Calculated properties

* KHI₂ (space group I4/mcm, no. 140): PET-OMat-S (machine-learned potential) formation energy -0.85 eV/atom
* SnTe₃ (tin telluride) (space group P4/mmm, no. 123): DFT-PBEsol formation energy -0.11 eV/atom
* Ga₂TaNbO₈ (gallium tantalum niobium oxide) (space group P2, no. 3): DFT-HSE06 formation energy -2.47 eV/atom
* YLu3Ni4Sb4 (space group P-43m): PET-OMat-S (machine-learned potential) formation energy -0.88 eV/atom
* Ti8CN (space group Fm-3m): BLYP formation energy -0.52 eV/atom
* BeAg₂SnTe₄ (beryllium silver tin telluride) (space group I4̄2m, no. 121): r2SCAN+D3(BJ)-ATM formation energy -0.18 eV/atom
* ScMo₂B₄ (scandium molybdenum boride) (space group Immm, no. 71): PET-OMAD-S (machine-learned potential) formation energy -0.73 eV/atom
* B2Al4P3As3 (space group P3m1): mBEEF formation energy -0.26 eV/atom